- thallium manganese chromium sulfide Tl₂MnCrS₄ in Fddd, orthorhombic: r2SCAN+rVV10 shifted to the HSE06 gap calculated absorption onset relative to the band gap 0.17 eV, photon energy at which the direct absorption coefficient reaches 10 μm⁻¹ 2.03 eV, α_dir(589 nm) 15 per μm, η_max of an ideal 0.5 μm thick solar cell (direct transitions only) 26.4 %
- rubidium lanthanum cerium telluride Rb₂LaCeTe₄ in P2/m, monoclinic: r2SCAN+rVV10 shifted to the HSE06 gap calculated absorption onset relative to the band gap 1.00 eV, photon energy at which the direct absorption coefficient reaches 10 μm⁻¹ 3.68 eV, α_dir(589 nm) 0.00 per μm, η_max of an ideal 0.5 μm thick solar cell (direct transitions only) 5.0 %
- rubidium silver cadmium selenide RbAgCdSe₂ in Cmme, orthorhombic: r2SCAN+rVV10 shifted to the HSE06 gap calculated absorption onset relative to the band gap 0.69 eV, photon energy at which the direct absorption coefficient reaches 10 μm⁻¹ 3.42 eV, α_dir(589 nm) 0.00 per μm, η_max of an ideal 0.5 μm thick solar cell (direct transitions only) 4.8 %
- rubidium terbium telluride RbTbTe₂ in R-3m, rhombohedral: r2SCAN+rVV10 shifted to the HSE06 gap (remark: 4f levels left out) calculated absorption onset relative to the band gap 0.99 eV, photon energy at which the direct absorption coefficient reaches 10 μm⁻¹ 2.96 eV, α_dir(589 nm) 0.00 per μm, η_max of an ideal 0.5 μm thick solar cell (direct transitions only) 3.4 %
- Ag₆ClF₅ in C2/m, monoclinic: r2SCAN shifted to the HSE06 gap calculated absorption onset relative to the band gap 1.42 eV, photon energy at which the direct absorption coefficient reaches 10 μm⁻¹ 3.36 eV, α_dir(589 nm) 0.46 per μm, η_max of an ideal 0.5 μm thick solar cell (direct transitions only) 10.6 %
- potassium thallium indium bromide KTl₂In₃Br₆ in C2/m, monoclinic: r2SCAN+rVV10 shifted to the HSE06 gap calculated absorption onset relative to the band gap 0.01 eV, photon energy at which the direct absorption coefficient reaches 10 μm⁻¹ 2.97 eV, α_dir(589 nm) 0.00 per μm, η_max of an ideal 0.5 μm thick solar cell (direct transitions only) 14.3 %
- 2H-AgGaO₂: r2SCAN shifted to the HSE06 gap calculated absorption onset relative to the band gap 2.02 eV, photon energy at which the direct absorption coefficient reaches 10 μm⁻¹ 4.41 eV, α_dir(589 nm) 0.00 per μm, η_max of an ideal 0.5 μm thick solar cell (direct transitions only) 0.1 %
- barium lanthanum telluride BaLa₂Te₄ in Pnma, orthorhombic: r2SCAN+rVV10 shifted to the HSE06 gap calculated absorption onset relative to the band gap 0.64 eV, photon energy at which the direct absorption coefficient reaches 10 μm⁻¹ 2.48 eV, α_dir(589 nm) 1.7 per μm, η_max of an ideal 0.5 μm thick solar cell (direct transitions only) 15.1 %
- Tl2OsI2Br4 in C2/m: r2SCAN+rVV10 shifted to the HSE06 gap calculated absorption onset relative to the band gap 0.33 eV, photon energy at which the direct absorption coefficient reaches 10 μm⁻¹ 1.67 eV, α_dir(589 nm) 13 per μm, η_max of an ideal 0.5 μm thick solar cell (direct transitions only) 19.4 %
- nickel manganese sulfide Ni₂MnS₆ in C2/m, monoclinic: r2SCAN+rVV10 shifted to the HSE06 gap calculated absorption onset relative to the band gap 0.39 eV, photon energy at which the direct absorption coefficient reaches 10 μm⁻¹ 1.32 eV, α_dir(589 nm) 58 per μm, η_max of an ideal 0.5 μm thick solar cell (direct transitions only) 11.0 %
- Hf2Pt2AlBi in I-42d: r2SCAN shifted to the HSE06 gap calculated absorption onset relative to the band gap 0.48 eV, photon energy at which the direct absorption coefficient reaches 10 μm⁻¹ 1.82 eV, α_dir(589 nm) 17 per μm, η_max of an ideal 0.5 μm thick solar cell (direct transitions only) 19.8 %
- rubidium sodium copper phosphide Rb₃Na₂CuP₂ in P6₃/mmc, hexagonal: r2SCAN+rVV10 shifted to the HSE06 gap calculated absorption onset relative to the band gap 0.58 eV, photon energy at which the direct absorption coefficient reaches 10 μm⁻¹ 2.22 eV, α_dir(589 nm) 6.2 per μm, η_max of an ideal 0.5 μm thick solar cell (direct transitions only) 20.0 %
- YTeF in P4/nmm, tetragonal: r2SCAN shifted to the HSE06 gap calculated absorption onset relative to the band gap 0.04 eV, photon energy at which the direct absorption coefficient reaches 10 μm⁻¹ 3.02 eV, α_dir(589 nm) 6.1 per μm, η_max of an ideal 0.5 μm thick solar cell (direct transitions only) 27.4 %
- AuSnAsTe3 in P21/m: r2SCAN+rVV10 shifted to the HSE06 gap calculated absorption onset relative to the band gap 0.44 eV, photon energy at which the direct absorption coefficient reaches 10 μm⁻¹ 1.14 eV, α_dir(589 nm) 89 per μm, η_max of an ideal 0.5 μm thick solar cell (direct transitions only) 14.6 %
- silver scandium sulfide AgScS₂ in C2/m, monoclinic: r2SCAN shifted to the HSE06 gap calculated absorption onset relative to the band gap 0.85 eV, photon energy at which the direct absorption coefficient reaches 10 μm⁻¹ 3.05 eV, α_dir(589 nm) 0.00 per μm, η_max of an ideal 0.5 μm thick solar cell (direct transitions only) 5.0 %
- silver mercury bromide AgHg₂Br₅ in Cm, monoclinic: r2SCAN+rVV10 shifted to the HSE06 gap calculated absorption onset relative to the band gap 0.56 eV, photon energy at which the direct absorption coefficient reaches 10 μm⁻¹ 3.17 eV, α_dir(589 nm) 0.00 per μm, η_max of an ideal 0.5 μm thick solar cell (direct transitions only) 9.4 %